Computed values

r2SCAN meta-GGA gives MgCdZn<sub>2</sub>Se<sub>4</sub> (P-42m, no. 111) a mean atomic volume of 25.1 A^3/atom.